DFT results

Rb3IrO6 (rubidium iridium oxide) (P4/mnc) by r2SCAN → energy above the ground-state hull 90 meV per atom, cohesive energy per atom 3.72 eV per atom, theoretical density 4.89 g/cm^3, formation enthalpy with spin-orbit coupling -1.086 eV per atom
intermetallic Sc2IrPt3Sn4 (P-4m2) by r2SCAN → CIELAB lightness L* 79, a* 0.00, colour coordinate b* 5, C* 5
C14H8Cl3N3O5Pb (P-1) by r2SCAN+rVV10 → average Pb Bader charge 1.47 e, average C Bader charge 0.30 e, average O Bader charge -0.85 e, average N Bader charge -0.59 e, average H Bader charge 0.10 e, average Cl Bader charge -0.18 e
MgZrCu2 (P63/mmc) by r2SCAN → mean Mg Bader volume 6.2 Å3, mean Zr Bader volume 16.4 Å3, mean Cu Bader volume 21.4 Å3
cation-ordered orthorhombic N2TiZn by r2SCAN → 44 component of the elastic stiffness tensor in Voigt notation 64.3 GPa, 55 component of the elastic stiffness tensor in Voigt notation 59.4 GPa, 66 component of the elastic stiffness tensor in Voigt notation 64.4 GPa
K2NaBiF6 (P21/c) by r2SCAN → conduction-band density-of-states effective mass 2.7 m0, CB effective density of states at 300 K 1.1e+20 per cm³, energy separation to the next conduction band 0.00 eV, mh* 11 m0, effective hole mass for density of states calculations 21 m0, NV (300 K) 2.4e+21 per cm³
intermetallic Mg5Ag (P4/mmm) by r2SCAN → real dielectric function ε1(633 nm) -31, optical dielectric constant (imaginary part, 633 nm) 13
Ba2MgCu3As4 (barium magnesium copper arsenide) (P-4m2) by r2SCAN → small-sphere absorption in water over the 400–700 nm range 10 μm²/μm³, small-sphere absorption in water over the 700–1350 nm range 11 μm²/μm³
intermetallic Fe2CoIr3 (Cmmm) by r2SCAN → principal component of the electric field gradient at the cobalt site -14.8 ×10²¹ V/m², Co quadrupolar asymmetry parameter ηQ 0.01, magnitude of CQ(Co) 150 MHz, highest Co NQR frequency 32.1 MHz
C5H13N3O5 (P21) by r2SCAN+rVV10 → conduction-band effective mass 8.40 m0
Hf4NiCuP2 (hafnium nickel copper phosphide) (Pm) by r2SCAN → atomic volume 16.3 Å^3/atom
Rb3CdZn2F9 (rubidium cadmium zinc fluoride) (P-3m1) by r2SCAN → energy above the ground-state hull 1 meV per atom, cohesive energy per atom 3.73 eV per atom, theoretical density 5.00 g/cm^3
LiLaCd2O4 (Cmcm) by r2SCAN with spin–orbit coupling → SOC-induced valence-band spin splitting 0.00 meV, k-linear spin-splitting coefficient of the valence band 0.00 eV Å, spin-splitting energy ΔE (CB) 0.00 meV, spin-splitting strength α in the conduction band 0.00 eV Å
CaGa2P2 (P63/mmc) by r2SCAN → 11 component of the elastic stiffness tensor in Voigt notation 151 GPa, 12 component of the elastic stiffness tensor in Voigt notation 36.5 GPa, 13 component of the elastic stiffness tensor in Voigt notation 33.2 GPa, 33 component of the elastic stiffness tensor in Voigt notation 137 GPa, 44 component of the elastic stiffness tensor in Voigt notation 50.1 GPa
intermetallic NiAuSn4 (P21/c) by r2SCAN → unscreened free-electron (Drude) plasma energy 4.21 eV, lowest principal unscreened plasma frequency 3.61 eV, lowest plasmon energy 13.51 eV, −ε1/ε2 at 633 nm 0.44, total solar absorptance of an opaque surface 29 %, visible light transmittance of a 10 nm film 14 %
Y3Al4 (Immm) by r2SCAN → E_f -0.50 eV per atom